Computed values

Task: estimate the WC result for Sc2MnNi2 (space group C2/m, monoclinic).
Answer: density of states within about 0.4 eV of the Fermi energy 0.930 states/eV per atom and largest local magnetic moment (spin contribution) 3.198 Bohr magnetons

Task: estimate the PBEsol result for a Zn_{Al} center (site 1 of 3) in Mg5Al9 (space group R-3m, rhombohedral) (1 in every 36 substituted).
Answer: substitution energy -0.17 eV

Q: What does r2SCAN give for Y3GeTe2 (space group P-3m1, trigonal)?
A: The density of states within about 0.2 eV of the Fermi energy is 0.323 states/eV per atom.

Task: estimate the PBEsol result for TaIr2 (space group Cmmm).
Answer: ΘD (elastic) 374.6 K

Q: What does rMS-RPBEl give for a (001) slab of Sr2Pd2In3 (space group C2/m, monoclinic) (film 7.0 angstroms in thickness)?
A: The WF is 3.78 eV.

Task: estimate the HSE06+D3 result for GaTeSiAs (space group P3m1).
Answer: cell length a 3.852 Å, unit cell dimension c 8.294 Å, mass density 4.679 g/cm3, average nearest-neighbour interatomic distance 2.452 Å and average spacing between adjacent layers 8.294 Å

Task: estimate the HSE06 result for the (100) surface of Ra2TeF2 (space group I4/mmm) (8.9 Å film).
Answer: calculated Eg 1.13 eV

Q: What does r2SCAN+rVV10 give for an Ag_{Rh} center in Sc4RhNi2Zn (space group R-3m, rhombohedral) (1 in every 4 substituted)?
A: The density of states within about 0.4 eV of the Fermi energy is 0.635 states/eV per atom.